Mg2GeO4 in Fd-3m was studied in r²SCAN, where its asymmetry parameter of the electric field gradient at O equals 0.00, its magnitude of the O quadrupole coupling constant equals 6.99 MHz and its O NQR frequency ν_NQR (highest line) equals 2.10 MHz.

Within HSE, BaCe2FeS5 in I4/mcm is found to have a computed Eg^dir of 2.28 eV.

Ti6MoPd in I4/mmm was studied in r²SCAN, where its N(EF) equals 1.13 per eV per atom.

Li2AlO(BO3) in P21/c was studied in r2SCAN with spin–orbit coupling, where its valence-band spin splitting equals 0.00 meV, its valence-band spin-splitting coefficient α equals 0.00 eV Å, its spin splitting of the conduction band equals 0.00 meV and its coefficient α of the linear-in-k spin splitting in the conduction band equals 0.00 eV Å.

KBiP4O12 in P2_1/c was studied in r²SCAN, where its me* at 17° from the (100) plane normal equals 2.2 m_0, its me* along b equals 2.7 m_0 and its effective electron mass at 17° to the c direction equals 4.9 m_0.

Within r²SCAN, Ag3Mg(AsO4)2 in P1 is found to have a closest As–O contact distance of 1.66 angstrom, a closest Mg–O contact distance of 1.99 angstrom and a closest Ag–O contact distance of 2.15 angstrom.

Within r²SCAN, MgCu5 in P-62m (remark: metallic, and in good metals electrons carry most of the heat) is found to have a κe (Wiedemann–Franz, 300 K) of 190 W/(m K), a B/G of 2.71, a speed of longitudinal sound waves of 4.76 km s⁻¹, a shear sound velocity of 2.37 km s⁻¹, a Debye sound velocity vD of 2.65 km s⁻¹, a θD of 341 K and a minimum lattice thermal conductivity of 0.98 W/(m K).

Ti5ZnSb3 in P6_3/mcm was studied in r²SCAN, where its CIELAB lightness equals 74, its color coordinate a* equals -1, its yellowness (b*) equals 8 and its C* (CIELAB color) equals 8.

HgIrBr6 in C2/m was studied in HSE, where its magnitude of the largest Ir magnetic moment within atomic spheres equals 0.51 Bohr magnetons and its magnitude of the largest Br magnetic moment within atomic spheres equals 0.11 Bohr magnetons.

LaYIrZn in F-43m was studied in r²SCAN, where its CIELAB lightness equals 70, its color coordinate a* equals 0.00, its yellowness (b*) equals -10 and its C* (CIELAB color) equals 10.

Within r2SCAN+U, CaPuO2I in P2_1/m is found to have a maximum spin moment within an atomic sphere of 4.19 Bohr magnetons and an altermagnetic stabilisation energy, min E_other − min EAM of -8.5 meV per magnetic atom.

Within r2SCAN+rVV10, InNpI6 in C2 is found to have a n(In 5s) per atom summed over filled states of 1.1, a centre of gravity of the occupied In 5s states with respect to the top of the valence band of -6.30 eV, a n(In 5p) per atom summed over filled states of 1.7, a n(Np 6d) per atom summed over filled states of 1.8, a n(Np 5f) per atom summed over filled states of 4.2 and a centre of gravity of the occupied Np 5f states with respect to the top of the valence band of -0.32 eV.

K2PaSi3O9 in P6_3/m was studied in r²SCAN, where its closest Si–O contact distance equals 1.61 angstrom, its closest Pa–O contact distance equals 2.27 angstrom and its closest K–O contact distance equals 2.80 angstrom.

Within r2SCAN+rVV10, C32H22F2N6NiS4 in P-1 is found to have a volume of 11 Å^3/atom.

HfAgIn2 in P4/mmm was studied in r²SCAN, where its interband contribution to ε2 at 3 eV equals 13 and its interband contribution to ε2 at 5 eV equals 12.

Within r2SCAN+rVV10, Y4Se3S2 in C2/m is found to have a mean Y Bader volume of 15.3 Å³, a mean Se Bader volume of 33.6 Å³ and a mean S Bader volume of 32.4 Å³.